Calculated properties

At the r²SCAN level, the potassium ytterbium oxide KYbO2 in P6_3/mmc, no. 194 shows a shear modulus of 54.9 GPa, a Young's modulus of 137 GPa, a Poisson ratio of 0.25, a density of 6.60 g/cm³, a hydrostatic bulk modulus of 90.6 GPa and a universal anisotropy index of 0.85. In the lab, KYbO2 (α-NaFeO2 type, R-3m) shows a density of 6.61 g/cm³ (X-ray density).